First-principles data

| Crystal | Case | Functional | Length of the new Ga-Sb bond in the product [Å] | Length of the new Cl-Ga bond in the product [Å] |
|---|---|---|---|---|
| clean GaSb (110) facet | reaction GaCl3(g) → GaCl2* + Cl* (dissociative adsorption; GaCl2 goes to the Sb atom and Cl to the Ga atom) at two bonded surface atoms (bare Ga and bare Sb), slab model with a 1.58 nm² lateral cell | r2SCAN+rVV10 | 2.55 | 2.20 |